Simulation summary

| formula | functional | remark | result |
|---|---|---|---|
| NH$_2$(a) → NH(a) + H(a) on the Pt(111) facet | harmonic transition-state theory on RPBE//rev-vdW-DF2 | - | log10 of the forward rate constant in s⁻¹ (200 °C) 1.2; log10 of the forward rate constant in s⁻¹ (300 °C) 3.4; log10 of the forward rate constant in s⁻¹ (400 °C) 4.9; log10 of the backward rate constant in s⁻¹ (300 °C, per site at unit coverages) 2.2 |
| the gas-phase dissociative ionization e⁻ + NbCl4(NHMe) → NbCl4 + NHMe⁺ (rearranged) + 2 e⁻ | PBE0-D3(BJ)//ωB97X-D3(BJ) | not checked against measurements | thermochemical threshold energy at 0 K 8.63 eV |